Calculations on B2 InPd (uniaxial [110] strain of -3%) with GGA-PBEsol yield a calculated band gap of 0.00 eV. In experiments on unstrained InPd (B2, Pm-3m), the band gap is 0 eV (a metal, no gap).
With r2SCAN+D4, we obtain for ordered ZnS0.75Se0.25 (P3m1, No. 156) a lowest optical phonon at the zone centre (negative if imaginary) of 30.82 cm⁻¹, a mean electronic relative permittivity of 5.644 and a long-wavelength refractive index (mean over directions) of 2.376.
With PBE+D3(BJ), we obtain for In2ScP2As (P-6m2, No. 187) (at 4.5 gigapascals) a volume of 24.3 Å³ per atom.
Calculations on SnHfO4 (Cmmm, No. 65) with GGA-PBE yield a mean electron mass of 0.32 electron masses.
With rev-vdW-DF2, we obtain for W2SSe2Te (P3m1) (P3m1 order with 5% unlike pairs) a volume of 21.0 Å³ per atom.
With optB88-vdW, we obtain for tetragonal Fe2BaAs2 (uniaxial [001] strain of -1.6%) a density of states within about 0.2 eV of the Fermi level of 0.573 states/eV per atom.
Calculations on Zn2GeSiN4 (P2_1, No. 4) (sheared by +2.25% between the [001] and [010] axes) with HSE06@PBE yield a calculated smallest direct gap of 4.159 eV.
With GGA-PBEsol, we obtain for LiAg3O2 (Ibam) (+3.38% shear strain between [010] and [001]) a mean distance to the nearest neighbour of 2.043 Å, a shortest distance from Ag to its first shell of neighbours of 2.085 Å and a longest distance from Ag to its first shell of neighbours of 2.121 Å.
With PET-MAD-S 1.6 (machine-learned potential), we obtain for Ga3AlN3P (P3m1) (-0.75% biaxial strain in the (0001) plane) an energy relative to the unstrained cell of 1.282 meV/atom and a mean in-plane stress, positive in tension of -2.110 GPa.
With GGA-PBEsol, we obtain for PbNaLi2 (Fm-3m, No. 225) a volume of 21.0 Å³ per atom.
With HSEsol, we obtain for GaIn2As3 (P3m1, No. 156) a calculated smallest direct gap of 0.253 eV.
With r²SCAN, we obtain for ordered Hf0.5Ti0.5O2 (Pmc2_1, No. 26) (-1.5% (100) biaxial strain) a mean electron mass of 1.54 electron masses.
Calculations on Zr2N2S (P63/mmc) (+1.5% uniaxial strain along [1-100]) with LDA yield a static permittivity of 21.8.
Calculations on B6N5P (Amm2) with PBE+D3(BJ) yield a lattice constant a of 6.695 Å, a lattice constant b of 2.607 Å, a lattice constant c of 13.78 Å, a density of 2.291 g/cm³ and a mean distance to the nearest neighbour of 1.483 Å.
Calculations on VInSe4 (P2/m, No. 10) with PBE+D3(BJ) yield a lattice constant a of 5.626 Å, a lattice constant b of 3.489 Å, a lattice constant c of 6.750 Å, a density of 6.046 g/cm³, a mean distance to the nearest neighbour of 2.527 Å and a β of the conventional cell of 93.41 °.
Calculations on Ge2ZrSnO6 (Fm-3m, No. 225) with MACE-MPA-0 (machine-learned potential) (remark: without LO-TO splitting) yield a top optical phonon of 861 cm⁻¹.
With GGA-PBEsol, we obtain for a two-dimensional structure of TiSSe a mean distance to the nearest neighbour of 2.441 Å, a height between the outermost atoms of 2.975 Å, a lattice constant a of 3.407 Å and a mean distance from the Ti site to its 6 nearest neighbours of 2.469 Å.
With AM05, we obtain for TiWCN (R3m, No. 160) a calculated band gap of 0.00 eV.
Calculations on VNbP2 (Imm2, No. 44) with revTPSS yield a mean Fermi velocity of 2.548 10⁵ m/s.
Calculations on NbAlBa2O6 (Fm-3m, No. 225) with GGA-PBE yield a shear modulus (Hill average) of 92.61 GPa, a Young's modulus (Hill average) of 232.2 GPa, a Poisson's ratio (Hill average) of 0.254, a longitudinal speed of sound in a polycrystal of 6.704 km/s and a transverse speed of sound in a polycrystal of 3.850 km/s.
With MACE-MPA-0 (machine-learned potential), we obtain for ordered AlSb0.2As0.8 (R3m, No. 160) an elastic constant C44 of 28.05 GPa, a Poisson's ratio (Hill average) of 0.315, a Vickers hardness (empirical estimate) of 4.765 GPa, a longitudinal speed of sound in a polycrystal of 5.554 km/s, a transverse speed of sound in a polycrystal of 2.890 km/s and an elastic Debye temperature of 331.7 K.
Calculations on ordered Sn0.25Si0.75O2 (P3, No. 143) with GGA-PBEsol yield a lattice constant a of 5.200 Å, a lattice constant c of 9.026 Å, a density of 2.600 g/cm³, a mean distance to the nearest neighbour of 1.643 Å, a shortest distance from O to its first shell of neighbours of 1.609 Å and a longest distance from O to its first shell of neighbours of 1.632 Å.
Calculations on BeCdSeTe (Pmm2, No. 25) with GGA-PBE yield a volume of 25.9 Å³ per atom.
Calculations on YLiCs2Cl6 (P4/mmm, No. 123) (P4/mmm-ordered, unlike-pair fraction 67%) with HSE (remark: doubtful: it includes the strain energy of another functional's geometry) yield an energy relative to the Fm-3m order of 48.72 meV/atom.
With r2SCAN+D3(BJ), we obtain for SnMgSi2O7 (C2, No. 5) an energy of formation of -2.75 eV per atom.
With GGA-PBE, we obtain for a two-dimensional structure of Lu2ZnS4 (remark: doubtful: the smearing may have much effect on the result) a calculated smallest direct gap of 0.179 eV.
With SevenNet-0 (machine-learned potential), we obtain for TiNbRu2 (Fm-3m) (at 10 GPa) a lowest optical phonon at the zone centre (negative if imaginary) of 83.39 cm⁻¹.
With GGA-PBEsol, we obtain for LaGeAlTiO6 (F-43m, No. 216) (remark: doubtful) a hole mass (harmonic mean over directions) of 1.204 m_e.
Calculations on BaCaMn2O6 (P-6m2) with LDA yield a net moment of 0.57 μB per atom.
With HSE06@PBE, we obtain for Y2GeSiO7 (Cm) (+3% uniaxial strain along [001], other dimensions held) a calculated smallest direct gap of 6.203 eV.
Calculations on NbAs2 (I4/mmm, No. 139) with vdW-DF yield a density of states within about 0.2 eV of the Fermi level of 0.567 states/eV per atom and a mean Fermi velocity of 7.422 10⁵ m/s.
Calculations on B4P2AsSb (Pmm2, No. 25) (uniaxial ε_[001] = +2%, ε⊥ = 0) with GGA-PBEsol yield a calculated band gap of 0.50 eV.